## neutral complex [Ru(HO<sub>2</sub>)<sub>3</sub>(H<sub>2</sub>O)<sub>3</sub>] in water, octahedral, doublet, ligand bound by 3 O, protonated at O ×3; ligand, in any protonation state: peroxide
ωB97M-V/SMD//B3LYP-D4 with no outer waters results
net atomic charge of ruthenium from intrinsic atomic orbitals: 1.26 e
IAO fragment charge averaged over the HO<sub>2</sub> ligands: -0.56 e
mean IAO fragment charge per aquo ligand: 0.14 e
q<sub>IAO</sub>(most positive H): 0.436 e
spin population on Ru: 0.82

## neutral complex [RuOF<sub>4</sub>(H<sub>2</sub>O)] in water, geometry: octahedral, multiplicity: 3
ωB97M-V/SMD//B3LYP-D4 with no outer waters results
net atomic charge of ruthenium from intrinsic atomic orbitals: 2.12 e
average intrinsic atomic orbital (IAO) charge per F ligand: -0.51 e
q<sub>IAO</sub>(H2O ligand): 0.16 e
IAO atomic charge of the oxido ligand: -0.24 e
q<sub>IAO</sub>(most positive H): 0.448 e
spin population on Ru: 1.42

## aqueous [Ru(C3H3O4)(H2O)4]²⁺, octahedral, doublet, ligand bound by 2 carboxyl O, protonated at carboxyl O; ligand, in any protonation state: malonate
ωB97M-V/SMD//B3LYP-D4 with no outer waters results
net atomic charge of ruthenium from intrinsic atomic orbitals: 1.41 e
intrinsic atomic orbital charge on the malonate ligand: -0.36 e
mean IAO fragment charge per aquo ligand: 0.24 e
q<sub>IAO</sub>(most positive H): 0.456 e
spin population on Ru: 0.90

## [Ru(C<sub>5</sub>HF<sub>6</sub>O<sub>2</sub>)(H<sub>2</sub>O)<sub>4</sub>]²⁺ in aqueous solution, octahedral, doublet, ligand bound by 2 carbonyl O; ligand, in any protonation state: hexafluoroacetylacetonate
ωB97M-V/SMD//B3LYP-D4 with no outer waters results
net atomic charge of ruthenium from intrinsic atomic orbitals: 1.42 e
intrinsic atomic orbital charge on the hexafluoroacetylacetonate ligand: -0.39 e
mean IAO fragment charge per aquo ligand: 0.24 e
q<sub>IAO</sub>(most positive H): 0.458 e
spin population on Ru: 0.91

## [Ru(S<sub>2</sub>O<sub>3</sub>)(H<sub>2</sub>O)<sub>5</sub>]⁺ in aqueous solution, octahedral, doublet, ligand bound by 1 S; ligand, in any protonation state: thiosulfate
ωB97M-V/SMD//B3LYP-D4 with no outer waters results
net atomic charge of ruthenium from intrinsic atomic orbitals: 1.17 e
partial charge of the coordinated S<sub>2</sub>O<sub>3</sub> group in the intrinsic atomic orbital basis: -1.10 e
mean IAO fragment charge per aquo ligand: 0.19 e
q<sub>IAO</sub>(most positive H): 0.448 e
spin population on Ru: 0.82

## Ru(C<sub>3</sub>H<sub>4</sub>N<sub>2</sub>)(H<sub>2</sub>O)<sub>5</sub>³⁺ (aq), octahedral, doublet, ligand bound by 1 ring N, protonated at ring N; ligand, in any protonation state: imidazole
ωB97M-V/SMD//B3LYP-D4 with no outer waters results
net atomic charge of ruthenium from intrinsic atomic orbitals: 1.40 e
intrinsic atomic orbital charge on the imidazole ligand: 0.41 e
mean IAO fragment charge per aquo ligand: 0.24 e
q<sub>IAO</sub>(most positive H): 0.457 e
spin population on Ru: 0.92